DFT results

## YCrB4-type AlYbB4
DFT (r2SCAN) results
average net Bader charge per Yb atom: 1.48 e
average net Bader charge per Al atom: 2.24 e
average net Bader charge per B atom: -0.93 e

## orthorhombic IrNiZr2 (Amm2)
DFT (r2SCAN) results
average net Bader charge per Zr atom: 1.59 e
average net Bader charge per Ni atom: -1.19 e
average net Bader charge per Ir atom: -1.99 e

## Sc3NiPt2 (P4/mmm)
DFT (r2SCAN) results
average net Bader charge per Sc atom: 1.62 e
average net Bader charge per Ni atom: -1.42 e
average net Bader charge per Pt atom: -1.71 e

## La5Zn2Si (I4/mcm)
DFT (r2SCAN) results
average net Bader charge per La atom: 0.92 e
average net Bader charge per Zn atom: -1.33 e
average net Bader charge per Si atom: -1.95 e

## monoclinic LiSbBr6 (C2/m)
r2SCAN+rVV10 results
average net Bader charge per Li atom: 0.91 e
average net Bader charge per Sb atom: 1.82 e
average net Bader charge per Br atom: -0.45 e

## CaCu2O3 (Cmmm)
r2SCAN+U results
average net Bader charge per Ca atom: 1.59 e
average net Bader charge per Cu atom: 1.08 e
average net Bader charge per O atom: -1.25 e

## tetragonal PtNb4Ta5 (P4/mmm)
DFT (r2SCAN) results
average net Bader charge per Ta atom: 0.21 e
average net Bader charge per Nb atom: 0.13 e
average net Bader charge per Pt atom: -1.59 e

## hexagonal GaY6Sb2 (P-62m)
r2SCAN+rVV10 results
average net Bader charge per Y atom: 1.21 e
average net Bader charge per Ga atom: -2.73 e
average net Bader charge per Sb atom: -2.26 e

## orthorhombic MgTl2CsF5 (Immm)
DFT (r2SCAN) results
average net Bader charge per Cs atom: 0.91 e
average net Bader charge per Tl atom: 0.83 e
average net Bader charge per Mg atom: 1.79 e
average net Bader charge per F atom: -0.87 e

## orthorhombic Al2Co3Ti (Cmmm)
DFT (r2SCAN) results
average net Bader charge per Ti atom: 1.37 e
average net Bader charge per Co atom: -1.67 e
average net Bader charge per Al atom: 1.82 e

## Al2MoF9 (P-3m1)
r2SCAN+U results
average net Bader charge per Al atom: 2.66 e
average net Bader charge per Mo atom: 2.27 e
average net Bader charge per F atom: -0.84 e

## tetragonal Zn2Ir2CoFeNb2 (P-4m2)
DFT (r2SCAN) results
average net Bader charge per Nb atom: 1.30 e
average net Bader charge per Fe atom: 0.06 e
average net Bader charge per Co atom: -0.12 e
average net Bader charge per Ir atom: -1.52 e
average net Bader charge per Zn atom: 0.25 e

## orthorhombic CrW2 (Cmcm)
DFT (r2SCAN) results
average net Bader charge per W atom: -0.15 e
average net Bader charge per Cr atom: 0.30 e

## orthorhombic OsOBr2 (Immm)
r2SCAN+rVV10 results
average net Bader charge per Os atom: 1.51 e
average net Bader charge per O atom: -0.94 e
average net Bader charge per Br atom: -0.28 e

## hexagonal CuNi (P6_3/mmc)
DFT (r2SCAN) results
average net Bader charge per Ni atom: -0.05 e
average net Bader charge per Cu atom: 0.05 e

## orthorhombic ZnNi2Tb2 (Immm)
DFT (r2SCAN) results
average net Bader charge per Tb atom: 1.32 e
average net Bader charge per Ni atom: -1.05 e
average net Bader charge per Zn atom: -0.54 e

## rhombohedral Ga2Pt3Mg2 (R-3m)
DFT (r2SCAN) results
average net Bader charge per Mg atom: 1.59 e
average net Bader charge per Pt atom: -1.51 e
average net Bader charge per Ga atom: 0.67 e

## orthorhombic ZrDy2S5 (Pnma)
DFT (r2SCAN) results
average net Bader charge per Dy atom: 1.97 e
average net Bader charge per Zr atom: 2.19 e
average net Bader charge per S atom: -1.22 e

## rhombohedral PdRb2Te3O12 (R-3m)
DFT (r2SCAN) results
average net Bader charge per Rb atom: 0.91 e
average net Bader charge per Pd atom: 1.62 e
average net Bader charge per Te atom: 3.47 e
average net Bader charge per O atom: -1.15 e

## SrPdInGa (R3m)
DFT (r2SCAN) results
average net Bader charge per Sr atom: 1.38 e
average net Bader charge per Pd atom: -1.04 e
average net Bader charge per In atom: -0.20 e
average net Bader charge per Ga atom: -0.14 e

## hexagonal IrRhTi (P6_3/mmc)
DFT (r2SCAN) results
average net Bader charge per Ti atom: 1.56 e
average net Bader charge per Rh atom: -0.70 e
average net Bader charge per Ir atom: -0.86 e

## monoclinic AgCsAsSe3 (C2/m)
r2SCAN+rVV10 results
average net Bader charge per Cs atom: 0.80 e
average net Bader charge per Ag atom: 0.25 e
average net Bader charge per As atom: 0.51 e
average net Bader charge per Se atom: -0.52 e

## tetragonal ZnNa3H5 (I4/mcm)
DFT (r2SCAN) results
average net Bader charge per Na atom: 0.86 e
average net Bader charge per Zn atom: 0.54 e
average net Bader charge per H atom: -0.62 e

## rhombohedral Pt4Ho3 (R-3)
DFT (r2SCAN) results
average net Bader charge per Ho atom: 1.70 e
average net Bader charge per Pt atom: -1.28 e